[PBEsol] Ti-substituted Pca2₁ Hf0.5Zr0.5O2, 6.25% of cation sites, (111) film, +1% biaxial strain, Hf15Zr15Ti2O64 SQS cell, homogeneous polarization switching with polar and spacer layers interchanged (remark: the same calculation in r2SCAN+rVV10 missed its lab check; another path to the same state is lower; real films switch at far lower fields): intrinsic coercive field from the path's steepest slope (forward) = 11.6 MV/cm, intrinsic coercive field from the path's steepest slope (backward) = 11.7 MV/cm
[r2SCAN+rVV10] polar orthorhombic (Pca21) ZrO2, (111) film at -2% biaxial strain, uniform polarization reversal through the tetragonal structure (remark: this method missed its lab check; real films switch at far lower fields): intrinsic coercive field from the path's steepest slope (forward) = 9.1 MV/cm, intrinsic coercive field from the path's steepest slope (backward) = 9.0 MV/cm
[r2SCAN] o-Hf0.25Zr0.75O2 (Pca2₁, polar) with 1.56% of O sites vacant and uncompensated, fully relaxed at zero stress, one Zr24Hf8O63 special quasirandom structure, uniform switching path that exchanges the polar and spacer layers (remark: the same calculation in r2SCAN+rVV10 missed its lab check; real films switch at far lower fields): intrinsic coercive field from the path's steepest slope (forward) = 12.0 MV/cm, intrinsic coercive field from the path's steepest slope (backward) = 9.8 MV/cm
[r2SCAN] polar Pca2₁ Hf0.5Zr0.5O2 with cation-site fractions of 6.25% In and 6.25% Ta, fully relaxed at zero stress, one Hf14Zr14In2Ta2O64 special quasirandom structure, uniform switching path that exchanges the polar and spacer layers (remark: the same calculation in r2SCAN+rVV10 missed its lab check; another path to the same state is lower; real films switch at far lower fields): intrinsic coercive field from the path's steepest slope (forward) = 13.9 MV/cm, intrinsic coercive field from the path's steepest slope (backward) = 11.4 MV/cm
[PBEsol] polar orthorhombic ZrO2 whose cation sites are 3.12% Al and 3.12% Sc, with 1.56% of the O sites vacant to compensate, fully relaxed at zero stress, one Zr30AlScO63 special quasirandom structure, uniform switching path that exchanges the polar and spacer layers (remark: the same calculation in r2SCAN+rVV10 missed its lab check; real films switch at far lower fields): intrinsic coercive field from the path's steepest slope (forward) = 7.0 MV/cm, intrinsic coercive field from the path's steepest slope (backward) = 5.5 MV/cm
[PBEsol] polar orthorhombic (Pca21) HfO2 with Y on 12.5% of the cation sites and Ta on 12.5% of the cation sites, stress-free, one quasi-random Hf24Y4Ta4O64 cell, uniform polarization reversal through the tetragonal structure (remark: the same calculation in r2SCAN+rVV10 missed its lab check; real films switch at far lower fields): intrinsic coercive field from the path's steepest slope (forward) = 12.7 MV/cm, intrinsic coercive field from the path's steepest slope (backward) = 14.6 MV/cm
[r2SCAN] polar orthorhombic (Pca21) Hf0.5Zr0.5O2 with La on 6.25% of the cation sites and compensating vacancies on 1.56% of the O sites, fully relaxed at zero stress, one Hf15Zr15La2O63 special quasirandom structure, uniform switching path that exchanges the polar and spacer layers (remark: the same calculation in r2SCAN+rVV10 missed its lab check; real films switch at far lower fields): intrinsic coercive field from the path's steepest slope (forward) = 10.8 MV/cm, intrinsic coercive field from the path's steepest slope (backward) = 5.2 MV/cm
[PBEsol] polar orthorhombic (Pca21) ZrO2 with La on 12.5% of the cation sites and compensating vacancies on 3.12% of the O sites, with the dopants filling adjacent cation planes in turn, normal to the polar phase's b axis, zero stress, Zr28La4O62 supercell, homogeneous switching via Pbcm with O atoms crossing the cation planes (remark: the same calculation in r2SCAN+rVV10 missed its lab check; includes an atom's hop to another site; real films switch at far lower fields): intrinsic coercive field from the path's steepest slope (forward) = 16.4 MV/cm, intrinsic coercive field from the path's steepest slope (backward) = 14.7 MV/cm